| Compound | Space group | Case | Method | Excess volume of the cell with one added H atom over the pristine cell [Å^3] | H-induced change in net cell magnetic moment (one atom added) [μ_B] |
|---|---|---|---|---|---|
| lithium scandium oxide (LiScO2) | I4_1/amd | H in an interstitial position (H_i) | DFT (r2SCAN) | -0.2 | 0.00 |
| double perovskite TaAlSr2O6 | - | H in an interstitial position (H_i) | DFT (r2SCAN) | 6.3 | 1 |
| AlLuB2O6 | C2/c | H in an interstitial position (H_i) | DFT (r2SCAN) | 8.9 | 1 |